Simulation summary

According to DD-PBE0 on HSE06 geometries, Hf on Al's site next to Zn on Al's site in wurtzite AlN (P63mc) (charge +1, spin 1/2, about Cs symmetry, nucleus: Al with 4 N at 1.87 to 1.90 Å, 1.9 Å from the atom with the most spin, mean of 2 alike) has a quadrupole coupling eQVzz/h of ²⁷Al of 4.94 MHz and a net spin on the atom (in its Voronoi cell) of -0.003 electrons.